Simulation summary

HISS gives an atomically thin sheet of In2Te5 in C2/m, #12 (N = 2 layers) a calculated VBM–CBM gap of 1.67 eV.
DFT (r2SCAN) predicts that neutral antisite niobium on the zirconium sublattice (Nb_{Zr}) (next to 3 C and 3 N) in Zr4NbCN4 in R-3m, #166 (30-atom supercell, elemental reference states) has a defect formation enthalpy ΔH_f of 1.17 eV.
DFT (r2SCAN) gives the (100) surface of Mg4LaIr2 in P42/mnm (8.4 Å film) an E_surf of 1.34 J/m^2.
DFT-PBEsol gives CaNi2Ga2 in I4/mmm, #139 a cell volume per atom of 16.2 Å³ per atom.
PBEsol+DMFT gives HfTiTa2Ge2 in I4mm, #107 a highest long-lived on-site d-electron moment in the paramagnetic (PM) phase of 0.079 Bohr magnetons, a largest equal-time local magnetic moment of any d shell of 1.617 Bohr magnetons and a quasiparticle mass enhancement of 1.064.
DFT (r2SCAN) predicts that neutral antisite palladium on the hafnium sublattice (Pd_{Hf}) in MgHf2Pd9 in P4/mmm, #123 (supercell size: 24 atoms) has an average outward displacement of the defect's nearest neighbors of -0.001 Å and a maximum host-atom displacement Δr_max of 0.079 Å.
DFT-PBEsol predicts that In5Se8 in I-4m2, #119 has a DOS near E_F (about ±0.4 eV) of 0.527 states/eV per atom.
In experiments on undoped MgO (rock-salt, Fm-3m), the band gap is 7.8 eV (approximate). hybrid DFT (HSE06) gives As substituting for Mg in MgO in Fm-3m (1 in 27) a calculated largest eigenvalue gap in the neighborhood of the Fermi level of 3.683 eV, a calculated HOMO-LUMO gap of 0.626 eV, a net spin magnetization integrated over the cell of 1 Bohr magnetons and a largest atomic spin magnetic moment of 0.375 Bohr magnetons.